First-principles data

Crystal, Space group, Functional, Remark, Formation energy referenced to the R-3c phases of Ga2O3 and In2O3 [meV per atom]
InGaO3, R3c, revPBE, doubtful: it includes the strain energy of another functional's geometry, 24.92
ordered In0.5Ga1.5O3, No. 146, r²SCAN+D4, doubtful: it includes the strain energy of another functional's geometry, 25.09